Crystal  System  Method  Remark  Result
Si(111), with one H on each top Si atom  surface Si atom (bonded to 3 Si, and to Hf of the adsorbate; 0.2 Å above the adsorbate-free surface's top heavy atom) beside the adsorbed product of the step Si-H* + Hf(NEtMe)4 → Si-Hf(NEtMe)3* + HNEtMe, coverage 0.87 per nm²  HSE06 ΔSCF on r2SCAN+rVV10 geometries  its lab check passed, but had no case like this; the product may have lower forms  core-level Si 2p3/2 binding energy (from the vacuum level of the adsorbate-free surface, calibrated to one measured line) 103.71 eV; core-level Si 2p3/2 binding-energy shift (relative to the substrate's own line) -0.35 eV
α-cristobalite SiO2(101) with 4.9 single silanols per nm²  Si atom (in Cl3H2HfO3Si; bonded to 3 O, and to O of the surface) of the adsorbed product of the step Si-O-H* + HfCl4 → Si-O-HfCl3* + HCl (earlier: SiCl4 binds at O-H and loses Cl as HCl, then H2O replaces the grafted group's Cl with OH, releasing HCl (three times)), coverage 0.61 per nm²  PBEsol ΔSCF on r2SCAN+rVV10 geometries  its lab check passed, but had no case like this; the product may have lower forms  core-level Si 2p3/2 binding energy (from the vacuum level of the adsorbate-free surface, calibrated to one measured line) 108.04 eV; core-level Si 2p3/2 binding-energy shift (relative to the substrate's own line) -0.36 eV
bare, unpassivated NiSi(010) (space group No. 62, Pnma setting, b shortest)  surface Si atom (bonded to 4 Ni and Si, and to F of the adsorbate; 0.1 Å above the adsorbate-free surface's top heavy atom) beside reacted HF (split into F (on Si) and H (on Si)), coverage 0.89 × 10¹⁴ cm⁻²  r2SCAN ΔSCF on r2SCAN+rVV10 geometries  its lab check passed, but had no case like this; the thin slab distorts; the surface is metastable, as it has a lower form; other products may be lower  core-level Si 2p3/2 binding energy (from the Fermi level, calibrated to one measured line) 100.06 eV; core-level Si 2p3/2 binding-energy shift (relative to the substrate's own line) 0.49 eV; initial-state part of the Si 2p3/2 shift (relative to the substrate's own line) 0.20 eV; final-state (screening) part of the Si 2p3/2 shift (relative to the substrate's own line) 0.29 eV
NH2/NH-terminated β-Si3N4(0001) with 6.0 NH2 nm⁻² and 6.0 NH nm⁻²  Si atom (in Cl2HSi; bonded to H and 2 Cl, and to N of the surface) of the adsorbed product of the step N-H* + SiHCl3 → N-SiHCl2* + HCl, coverage 0.67 × 10¹⁴ cm⁻²  HSE06 ΔSCF on r2SCAN+rVV10 geometries  its lab check passed, but had no case like this; the product may have lower forms  core-level Si 2p3/2 binding energy (from the vacuum level of the adsorbate-free surface, calibrated to one measured line) 106.72 eV; core-level Si 2p3/2 binding-energy shift (relative to the substrate's own line) 2.04 eV